Calculated properties

At the WC level, SrAuO2 in R-3m shows a density of electronic states g(E) within roughly 0.4 eV on either side of the Fermi level of 1.092 states/eV per atom. According to r²SCAN, a substitutional W impurity at the Sc site (W_Sc) (14-fold site) in Cu2GaPtSc4 in R-3m, No. 166 (1 in 16) has a density of electronic states g(E) within roughly 0.4 eV on either side of the Fermi level of 0.625 states/eV per atom. According to r²SCAN, As2CuHo in P4/nmm, No. 129 has a total magnetic moment per atom of 0.98 μ_B/atom. At the PET-MAD-S 1.6 (machine-learned potential) level, the (100) facet of AuS2Sb in P-1, No. 2 (10.7 Å film) shows a surface energy per unit area of 0.18 J m-2. According to r²SCAN, a substitutional Mo impurity at the Si site (Mo_Si) (site 5 of 5) in 15R-CSi (2.86% Mo) has a net μ_spin per cell of 2 μB. According to vdW-DF3-opt2, the (100) facet of ordered Rb0.5Li0.5Br in Immm, No. 71 (6.4 Å film) has a conduction band minimum below the vacuum level of 2.49 eV. According to MACE-MPA-0 (machine-learned potential), the (101) facet of Ag2Gd in I4/mmm, No. 139 (13.7 Å film) has a surface energy per unit area of 1.00 J m-2. At the PBEsol+SOC level, a substitutional Fe impurity at the Mn site (Fe_Mn) in a sheet of MnS2 (25% Fe) (remark: doubtful: the moment doesn't fit the electron count, so bands are partly filled on this k-mesh) shows a net μ_spin per cell of 10.36 μB, a largest single-site spin moment (m_max) of 2.819 μB and a highest atom-resolved orbital moment mL in absolute value of 0.093 μB. At the LDA level, Mn2Ni7Y3 in C2/m, No. 12 shows a density of electronic states g(E) within roughly 0.4 eV on either side of the Fermi level of 0.929 states/eV per atom, a near-EF spin polarization of -14.01 % and a largest single-site spin moment (m_max) of 2.925 μB. According to HSE, the (010) surface of MnZnF4 in P21/c (9.6 Å film) (remark: not the ground state) has an average nearest-neighbor distance of 2.022 angstrom, an extent of the slab's atomic coordinates along the surface normal of 9.320 angstrom and a minimum nearest-neighbour distance of 1.938 angstrom. According to GGA-PBEsol, a substitutional Se impurity at the Cl site (Se_Cl) (next to 2 Mn) in Cl4Fr2Mn in I4/mmm, No. 139 (1 in 16) has a length of lattice vector c of 16.91 angstrom, a doped-site bond distance d_avg, averaged over the 2 nearest neighbours of 2.415 angstrom and a per-atom volume change ΔV/V0 of -0.383 %. According to r²SCAN, AlNbO4 in P2_12_12, No. 18 has a mean atomic volume of 10.2 Å³/atom.